TiRh2 intermetallic (P6_3/mmc) was studied in DFT-r2SCAN, where its out-of-plane (c-axis) ρλ product equals 7.765 10⁻¹⁶ Ω m².